DFT results

We ran hybrid DFT (HSE06) on W on Mo's site in 2H-MoS2 in P63/mmc and found that its net spin moment at charge 0 is 0 μB. We ran hybrid DFT (HSE06) on a complex of Ti on the Ga site and H at an interstitial site in β-Ga2O3 and found that its net spin moment at charge +2 is 0 μB and its net spin moment at charge +1 is 1 μB. We ran hybrid DFT (HSE06) on P on Si's site next to interstitial O in zinc-blende SiGe in F-43m (an ordered alloy) (remark: P_Si–O_i(+1) can rearrange into a lower defect) and found that its net spin moment at charge +1 is 0 μB. We ran hybrid DFT (HSE06) on a complex of a vacant Hf site and H at an interstitial site in baddeleyite-type HfO2 (remark: the host may rearrange around v_Hf–H_i(-5); v_Hf–H_i(-5) may not be converged) and found that its net spin moment at charge -5 is 0 μB. We ran hybrid DFT (HSE06) on a complex of a B-on-N antisite and C on the N site in h-BN (remark: B_N–C_N(-3) may not be converged) and found that its net spin moment at charge -3 is 0 μB. We ran hybrid DFT (HSE06) on S on O's site next to a vacancy of O in α-quartz SiO2 in P3221 (remark: S_O–v_O(-2) has rearranged away from the named sites; the host may rearrange around S_O–v_O(-2)) and found that its net spin moment at charge -2 is 0 μB. When a complex of an As-on-Ga antisite and an As-on-Ga antisite in ZB GaAs is calculated with hybrid DFT (HSE06), the net spin moment at charge +3 is 1 μB and the net spin moment at charge +2 is 0 μB. We ran hybrid DFT (HSE06) on a complex of Ga on the Mg site and H at an interstitial site in MgO in No. 225 and found that its net spin moment at charge +2 is 0 μB, its net spin moment at charge 0 is 0 μB and its net spin moment at charge -2 is 0 μB. When a complex of Al on the Zr site and La on the Hf site in ordered Hf0.5Zr0.5O2 in No. 7 (ordered arrangement of the alloy atoms) is calculated with hybrid DFT (HSE06), the net spin moment at charge -2 is 0 μB. When the Sb–vacancy pair in Ge-I is calculated with hybrid DFT (HSE06) (remark: another spin is within 0.1 eV), the net spin moment at charge -1 is 2 μB. We ran hybrid DFT (HSE06) on a complex of F on the N site and Fe on the Ga site in wurtzite GaN and found that its net spin moment at charge +2 is 5 μB and its net spin moment at charge +1 is 4 μB. We ran hybrid DFT (HSE06) on a complex of Sn on the In site and Sn on the In site in InGaZnO4 in No. 10 (ordered arrangement of the alloy atoms) and found that its net spin moment at charge +2 is 0 μB. When a complex of Hf on the Al site and N on the O site in rhombohedral perovskite LaAlO3 is calculated with hybrid DFT (HSE06), the net spin moment at charge +2 is 0 μB and the net spin moment at charge 0 is 0 μB. When a complex of Al on the Si site and O at an interstitial site in beta-Si3N4 is calculated with hybrid DFT (HSE06), the net spin moment at charge +1 is 2 μB, the net spin moment at charge 0 is 1 μB and the net spin moment at charge -1 is 0 μB. When a vacant Al site in sapphire (Al2O3) is calculated with hybrid DFT (HSE06) (remark: the host may rearrange around v_Al(+1); v_Al can rearrange into a lower defect), the net spin moment at charge +1 is 2 μB. When a complex of Ge on the Y site and a vacant O site in cubic Y2O3 in No. 206 is calculated with hybrid DFT (HSE06), the net spin moment at charge +3 is 0 μB, the net spin moment at charge +1 is 0 μB, the net spin moment at charge -1 is 0 μB, the net spin moment at charge -2 is 1 μB and the net spin moment at charge -3 is 0 μB. We ran hybrid DFT (HSE06) on a complex of F on the O site and N on the O site in cubic Sc2O3 (remark: the host may rearrange around F_O–N_O(+5)) and found that its net spin moment at charge +5 is 1 μB. We ran hybrid DFT (HSE06) on a complex of N on the C site and F at an interstitial site in 4H-SiC and found that its net spin moment at charge +2 is 0 μB and its net spin moment at charge 0 is 0 μB. We ran hybrid DFT (HSE06) on a vacant Sn site in rutile SnO2 (remark: the host may rearrange around v_Sn(-1); v_Sn can rearrange into a lower defect) and found that its net spin moment at charge -1 is 1 μB. When Na on Cd's site next to P on Te's site in zinc-blende CdTe in F-43m is calculated with hybrid DFT (HSE06) (remark: the host may rearrange around Na_Cd–P_Te(+2)), the net spin moment at charge +2 is 0 μB. We ran hybrid DFT (HSE06) on B on Si's site in Si2N2O in Cmc21 and found that its net spin moment at charge +1 is 2 μB, its net spin moment at charge 0 is 1 μB and its net spin moment at charge -1 is 0 μB. When a complex of an As substitutional and C at an interstitial site in Si-I is calculated with hybrid DFT (HSE06), the net spin moment at charge +1 is 0 μB, the net spin moment at charge 0 is 1 μB and the net spin moment at charge -1 is 0 μB. We ran hybrid DFT (HSE06) on Li on Zn's site next to S on O's site in wurtzite ZnO in P63mc (remark: Li_Zn–S_O(+3) has rearranged away from the named sites; Li_Zn–S_O(+3) may not be converged) and found that its net spin moment at charge +3 is 0 μB. We ran hybrid DFT (HSE06) on a complex of Zr on the La site and a vacant La site in hexagonal La2O3 and found that its net spin moment at charge -2 is 0 μB and its net spin moment at charge -3 is 1 μB.